Computed values

The reaction CH3(g) + H* → CH4(g) (abstraction by a radical) at a surface N atom on GaN(000-1) with adsorbed H (H coverage of 3/4 monolayer, surface supercell of 1.05 nm²) was studied in rev-vdW-DF2//r2SCAN+rVV10 (remark: not checked against measurements), where its adsorption energy before reaction (negative if bound) equals -0.21 eV, its reaction energy (from the separated reactants to the separated products) equals -0.08 eV, its reaction energy (from the separated reactants to the adsorbed products, before desorption) equals -0.24 eV and its desorption energy of the gaseous product equals 0.16 eV.
An O atom (bonded to 3 In and 1 Ga; 3.01 Å from the defect) at an O vacancy (charge 0; the missing O was bonded to 1 In, 1 Ga and 1 Zn; nearest metals Ga at 1.7 Å, In at 1.8 Å, Zn at 1.9 Å, Ga at 3.7 Å and In at 4.0 Å) in non-crystalline In–Ga–Zn oxide with [In]:[Ga]:[Zn] = 1:2:1 was studied in HSE06 on r2SCAN geometries (remark: such values missed their lab check; a learned potential made the glass), where its quadrupole coupling C_Q of ¹⁷O equals -2.91 MHz.
a Si3≡Si• dangling bond near the HfSiO₄/Si(001) interface (0.5 Å into the Si from interface 2, the lower (001) face of Si against HfSiO4, total charge 0, reaction: Si-Cl + H2O → Si-OH + HCl) was studied in r2SCAN+rVV10 + transition-state theory with a kT/h prefactor (remark: one path at one site in one model; more than one step, with one saddle converged; not checked against measurements), where its log10 of the zero-point-corrected forward rate per second (at 125 °C) equals -4.3 and its log10 of the zero-point-corrected forward rate per second (at 400 °C) equals 3.0.
Within DFT (r2SCAN), a K interstitial defect neighboring Sn at the Si position in α-quartz silica (most stable configuration of each charge state) (remark: depends on the cell's size; not checked against measurements) is found to have a lowest principal value of the elastic dipole (positive if it expands the crystal) (charge +1, Fermi level at the valence band top) of 4.3 eV, a middle principal value of the elastic dipole (positive if it expands the crystal) (charge +1, Fermi level at the valence band top) of 8.9 eV and a highest principal value of the elastic dipole (positive if it expands the crystal) (charge +1, Fermi level at the valence band top) of 16.8 eV.
Ru at the Si position in 4H-silicon carbide (4H polytype, charge +1, spin 1/2, on the hexagonal site of Si, about C1 symmetry, nucleus: Si with 4 C at 1.87 to 1.91 Å, 3.11 Å from the atom with the most spin) was studied in DD-PBE0 on HSE06 geometries (remark: sensitive to the k-mesh), where its net spin on the atom (in its Voronoi cell) equals 0.012 electrons.
Within hybrid DFT (HSE06), Ta at the Hf position neighboring Sr at the Hf position in ferroelectric orthorhombic hafnium oxide (charge 0, spin 1/2, about C1 symmetry, nucleus: Hf with 7 O at 2.03 to 2.27 Å, 4.0 Å from the atom with the most spin) (remark: this charge is never the stable one; the electron may be partly the host's own; the isotropic part lacks core polarization) is found to have a principal ¹⁷⁷Hf hyperfine value (smallest in size) of 11.4 MHz, a principal ¹⁷⁷Hf hyperfine value (middle in size) of 11.6 MHz and a principal ¹⁷⁷Hf hyperfine value (largest in size) of 25.5 MHz.
Within r2SCAN with semicore states, a Zn atom (bonded to 4 O at 1.95 to 2.04 Å) in amorphous In-Ga-Zn oxide (In:Ga:Zn = 2:3:1) (defect-free, quenched sample 8) (remark: such values missed their lab check; a learned potential made the glass) is found to have a quadrupole coupling C_Q of ⁶⁷Zn of -20.4 MHz.
a near-interface C dangling bond (three C–Si back bonds) in polar-face 4H-SiC/SiO₂ after O addition (depth 0.9 Å in the 4H-SiC, SiO₂ on C-face (000-1), interface 2) was studied in TASK (remark: one site in one model; shallow levels aren't counted; a lower structure may be missing; the passivant also bonds to other atoms), where its stable charge with the Fermi level at the VBM of 4H-SiC equals 1 e and its stable charge with the Fermi level at the CBM of 4H-SiC equals -1 e.
Within rev-vdW-DF2//r2SCAN+rVV10, the ligand transfer F* + AlCl(CH3)2 → CH3* + AlFCl(CH3), which hands CH3 to a top Al atom (originally bonded to 2 O and 2 F; already with 1 CH3 in place of as many F) on F-terminated α-Al₂O₃(0001) (10.2 F/nm²) (in-plane supercell area: 1.37 nm2) (remark: not checked against measurements; the ligand ends on another atom; the starting surface has a lower form) is found to have a reaction energy (from the separated reactants to the separated products) of -0.27 eV and a desorption energy of the gaseous product of -0.14 eV.
Within DFT (r2SCAN), an O atom (bonded to 3 In; 3.24 Å from the defect) at an O vacancy holding two H (charge 0; as two H on metals; the missing O was bonded to 1 In and 2 Ga; nearest metals Ga at 2.0 Å, Ga at 2.1 Å, In at 2.4 Å, In at 2.9 Å and Ga at 3.6 Å) in amorphous indium gallium oxide with an atomic In:Ga ratio of 2:1 (remark: such values missed their lab check; a learned potential made the glass) is found to have a quadrupole coupling C_Q of ¹⁷O of 3.98 MHz and a field-gradient asymmetry η of 0.42.
Within DFT (r2SCAN), titanium trialuminide in I4/mmm (D022 structure, shear on the (001) plane in the [010] direction, remaining stresses relaxed to zero) is found to have a true shear stress (at 21% shear strain) of 16.6 GPa, a true shear stress (at 22.8% shear strain) of 17.0 GPa, a true shear stress (at 23.6% shear strain) of 16.9 GPa and a true shear stress (at 24.1% shear strain) of 16.6 GPa.
The band of the scissor of NH2 bonded to Si (mixed with the scissor of NH2 bonded to Hf; one mode per cell) at the reacting site before the step N-Hf(NH2)(NMe2)2* + NH3 → N-Hf(NH2)2(NMe2)* + HNMe2 (earlier: Hf(NMe2)4 binds at N-H and loses NMe2 as HNMe2, then NH3 replaces the grafted group's NMe2 with NH2, releasing HNMe2) on β-Si₃N₄(0001) (NH₂: 6.0 nm⁻², NH: 6.0 nm⁻²) (slab model with a cell area of 1.5 nm²) was studied in DFT-PBEsol (remark: not checked against measurements; rough, from few k-points), where its infrared intensity (per cell, summed over both in-plane directions) equals 1.3 km/mol.